formula	system	functional	net Bader charge on Be in the ground state [e]
4H-CSi	complex of substitutional P on the C site and substitutional Be on the Si site, 4H polytype, charge -1, on the Si site with 4 C at 1.89 to 1.90 Å and the C site with 4 Si at 1.89 Å, atom: Be with 3 C at 1.85 to 1.86 Å and 1 P at 2.05 Å, part of the defect	r2SCAN meta-GGA	1.61